Mg1 Sn2 (110) surface in C2/m, 6.1 Å film / DFT-PBEsol / average DOS within approximately ±0.2 eV of the Fermi level 0.337 states/eV per atom
Ir1 Si1 Sr1 in P4/nmm / DFT (LDA) / average DOS within approximately ±0.2 eV of the Fermi level 0.502 states/eV per atom
Ir2 Pd1 Si2 (100) surface in P4/mbm, 10.5 Å film / DFT (LDA) / average DOS within approximately ±0.2 eV of the Fermi level 0.476 states/eV per atom
N5 Zr4 (001) surface in C2/m, 20.4 Å film / HSEsol / average DOS within approximately ±0.2 eV of the Fermi level 0.164 states/eV per atom
In8 Mg1 (001) surface in I4/mmm, 7.3 Å film / DFT-PBEsol (remark: doubtful) / average DOS within approximately ±0.2 eV of the Fermi level 0.184 states/eV per atom
Al1 Lu1 Si1 in Cmcm / DFT-r2SCAN / average DOS within approximately ±0.2 eV of the Fermi level 0.262 states/eV per atom
Ga1 In1 Te1 (11-20) surface in P3m1, 10.4 Å film / DFT-HSE06 / average DOS within approximately ±0.2 eV of the Fermi level 0.215 states/eV per atom
Bi1 Ti1 in P4/nmm, two-dimensional crystal, 3 layers / rev-vdW-DF2 / average DOS within approximately ±0.2 eV of the Fermi level 0.829 states/eV per atom
Se3 V2 in C2/m, two-dimensional crystal, 2 layers / DFT-r2SCAN (remark: doubtful: the average over energy may be far from the value at the Fermi level itself, and can even change the other way) / average DOS within approximately ±0.2 eV of the Fermi level 0.385 states/eV per atom
Au2 In1, thin (101)-oriented layer, about 9 Å thick, with Cu for the outermost In / DFT-PBEsol (remark: doubtful) / average DOS within approximately ±0.2 eV of the Fermi level 0.214 states/eV per atom
TiNb4 in C2/m / OFR2 / average DOS within approximately ±0.2 eV of the Fermi level 1.461 states/eV per atom
Hf5 N2 Zr2 (010) surface in C2/m, 8.8 Å film / DFT-r2SCAN / average DOS within approximately ±0.2 eV of the Fermi level 0.758 states/eV per atom